BEEF-vdW run on InGa3BP5 (space group R3m, #160) finished: calculated band gap = 0.24 eV
PBE0 run on LuScTl2Se4 (space group P2/m, #10) finished: calculated band gap = 1.82 eV